First-principles data

Calculations on Ti3Ga3C5 [P63/mmc] with DFT (r2SCAN) yield a shear modulus of 141 GPa and a modulus of elasticity of 342 GPa.